Simulation summary

| Formula | Symmetry | Functional | Formation energy from the elements [eV/atom] |
|---|---|---|---|
| Ca7(CN2)3F8 | R-3m | r2SCANh | -2.64 |
| LaTaO4 | Cmc21 | DFT-r2SCAN | -3.52 |